{"formula": "V_O–F complex near the m-HfO2(001)/a-SiO2 interface", "case": "z = 2.5 Å into m-HfO2, with z = 0 at interface 1", "xc": "r2SCAN", "remark": "one site in one model; not checked against measurements", "binding energy (positive if bound) relative to interstitial F 3.4 Å into the monoclinic HfO2 (Fermi level at the VBM of monoclinic HfO2) [eV]": 3.65, "binding energy (positive if bound) relative to interstitial F 3.4 Å into the monoclinic HfO2 (Fermi level at mid-gap of monoclinic HfO2) [eV]": 3.65, "binding energy (positive if bound) relative to interstitial F 3.4 Å into the monoclinic HfO2 (Fermi level at the CBM of monoclinic HfO2) [eV]": -0.28}
{"formula": "the aqueous cleavage of the Ge-Ge bond of Ge(GeH3)3-GeH3 (a cluster model of germanium) by HF with H3O⁺", "case": "3 further explicit waters, etchant at 1 mol/L, its parts already together, dissociative path", "xc": "ωB97M-V/SMD//B3LYP-D4", "remark": "this method missed its lab check", "reactant-complex free energy at 25 °C, referenced to the free reactants [kJ mol⁻¹]": 30.0, "Gibbs energy of the first transition state relative to the separated reactants (Ge-Ge breaks and 2 H transfers, 25 °C) [kJ/mol]": 172.7, "free energy of the bond-cleaved intermediate (no replacement group bound) with respect to the isolated reactants at 25 °C [kJ mol⁻¹]": 118.5, "ΔG(TS2) vs. separated reactants (Ge–F formation, 2 H transfers, 25 °C) [kJ mol⁻¹]": 119.8, "free energy of the product complex with respect to the isolated reactants at 25 °C [kJ mol⁻¹]": 34.7}
{"formula": "chlorine-covered α-cristobalite SiO2(101) at 4.9 Cl atoms/nm²", "case": "etch step (*O)3SiCl + HF(g) + H2O(g) → (*O)2SiClF + *OH + H2O(g) (HF breaking the Si-O back bond, with H2O as the proton's relay), cell area 1.63 nm²", "xc": "r2SCAN+rVV10", "remark": "this method missed its lab check on barriers; the product is barely a minimum", "E(TS) − E(adsorbed products) [eV]": 0.00}
{"formula": "clean amorphous Al2O3 surface", "case": "surface Al atom (bonded to 4 O, and to Cl of the adsorbate; 1.0 Å below the adsorbate-free surface's top heavy atom) beside reacted ZrCl4 (split into Cl3Zr (on Al and O) and Cl (on Al)), surface concentration Γ = 0.90 nm⁻²", "xc": "r2SCAN ΔSCF on r2SCAN+rVV10 geometries", "remark": "its lab check passed, but had no case like this; one small patch, and a learned potential made the glass; its calibration, in a metal, may not carry over; other products may be lower", "Al 2p3/2 BE (vs. E_vac of the adsorbate-free surface, one-point calibration to experiment) [eV]": 80.36}
{"formula": "CoAl", "sg": "Pm-3m", "case": "uniaxial strain ⊥ (100), zero transverse strain", "xc": "r2SCAN", "remark": "run without spin, though a magnetic state lies lower at the highest stress; past the first instability in r2SCAN", "true stress at 66% elongation [GPa]": 40.9, "true stress at 69% elongation [GPa]": 40.2}
{"formula": "hexagonal 2H-MoS2 (P63/mmc) with S sites 1.56% occupied by N (5.8×10²⁰ dopants/cm³)", "case": "bulk layered structure, periodically repeated neutral impurities, r2SCAN+rVV10 lattice of the pure host, spin-orbit coupling not included", "xc": "r2SCAN on r2SCAN+rVV10 geometries", "remark": "not checked against measurements", "energy shift upon doping of the lowest component of the split valence band maximum [eV]": -0.592, "spectral weight of the lowest sublevel of the split valence band edge [%]": 14, "ΔE on doping of the 2nd-lowest split VBM level [eV]": 0.130, "spectral weight carried by the second-lowest component of the split valence band maximum [%]": 84}
{"formula": "short-circuited NiSi2(111)/Ga0.67Sc0.33N(0001)/NiSi2(111) capacitor with a wurtzite film and Si-terminated electrodes", "case": "8 cation planes thick, ordered alloy (minority cations in zigzag chains), epitaxially strained fluorite-structure NiSi2, ideally abrupt interfaces, single polar domain", "xc": "LDA on r2SCAN+rVV10 geometries", "remark": "the same calculation in r2SCAN+rVV10 missed its lab check; includes any change in the interface's bonding", "change in electron barrier height on polarisation reversal (pointing away from the electrode minus towards it) [eV]": 0.08}
{"formula": "polar Pca2₁ phase of HfO2 with 3.12 cat.% Sc and 3.12 cat.% P", "case": "stress-free boundary conditions, one quasirandom Hf30ScPO64 simulation cell, whole-cell polarization switching that swaps polar and spacer layers", "xc": "PBEsol", "remark": "not checked against measurements", "energy difference between the reversed and initial states at fixed dopant positions [meV per formula unit]": -3.2, "spontaneous polarization Ps (half the switched charge along c) [μC cm⁻²]": 49.0}
{"formula": "clean InP(110)", "case": "surface In atom (bonded to 3 P, and to C of the adsorbate; level with the adsorbate-free surface's top heavy atom) beside the adsorbed product of the step InMe3 → InMe2* + Me*, surface concentration Γ = 0.68 nm⁻²", "xc": "r2SCAN on r2SCAN+rVV10 geometries", "remark": "the product may have lower forms", "initial-state Bader charge of In (no core hole) [e]": 1.02, "final-state Bader charge of In, including the core-hole charge [e]": 1.20}
{"formula": "VN", "sg": "Fm-3m", "case": "pure shear stress on the (110) plane in the [1-10] direction", "xc": "PBEsol", "remark": "in r2SCAN the structure is unstable, or nearly so, even before it's strained", "τ_true(γ = 1.4%) [GPa]": 3.58, "τ_true(γ = 3.5%) [GPa]": 8.97, "τ_true(γ = 7%) [GPa]": 17.0, "τ_true(γ = 10.5%) [GPa]": 23.5, "τ_true(γ = 14%) [GPa]": 27.9, "τ_true(γ = 17.5%) [GPa]": 30.2}
{"formula": "Hf diffusion along the Σ11 (113)[1-10] symmetric tilt grain boundary in fcc Ir", "xc": "r2SCAN", "remark": "this method missed its lab check", "E_seg relative to the most stable bulk Ir site (negative = bound) [eV]": -0.30}
{"formula": "transition state for conversion of SnCl2 and CH3SH into Sn(CH3S)Cl and HCl by homogeneous vapor-phase protonolysis", "case": "singlet-state reaction", "xc": "ωB97X-D3(BJ)", "absolute frequency of the imaginary mode [cm-1]": 201, "Hirshfeld group charge Q of the atoms originating from the first reactant [e]": 0.01}